Computed values

When germanium in No. 12 is calculated with DFT (PBEsol) (remark: doubtful: the cells may differ in a second way, such as a distortion that only some of them made, so their differences needn't come from the stated change), the cell parameter a is 3.781 Å and the lattice parameter b is 3.766 Å.